DFT results

Q: What does r2SCAN molecular dynamics give for the recoil ejection of CuS from the surface of clean Cu(111) surface after addition of 1.5 S/nm² (collective kick of the CuS unit (shared ligands in) along the surface normal, outward, 9 Cu–Cu and 2 S–Cu bonds to the surface, Cu at −1.60 Å relative to the highest atom, 0.66 nm² cell, 0 K, one 9.019 eV trajectory)?
A: The E_kin,⊥(CuS) at t = 118.97 fs is 1.94 eV, the E_kin,⊥(CuS) at t = 146.37 fs is 1.55 eV and the E_kin,⊥(CuS) at t = 176.28 fs is 1.29 eV.